(2×2) adatom and rest-atom reconstruction of bare Si(111), surface Si atom (bonded to 4 Si, and to O of the adsorbate; level with the adsorbate-free surface's top heavy atom) beside intact adsorbed MeOH, surface coverage 0.65 nm⁻²
functional: r2SCAN on r2SCAN+rVV10 geometries
remark: the real surface's full reconstruction is left out
ground-state Bader charge of Si: 0.25 e
Bader charge on Si in the core-hole state, including the charge of the hole: -0.48 e